Q: What does PBEsol give for N diffusion along the coincidence interface of Mo(001) with TiN(001) (matched at 8:9 surface cells, rotated by 45°, TiN strained by -0.7% and -0.7%) (remark: the same calculation in r2SCAN missed its lab check; an idealized interface)?
A: The interstitial N Em ∥ [010] is 1.32 eV and the interstitial N Em ∥ [-100] is 1.32 eV.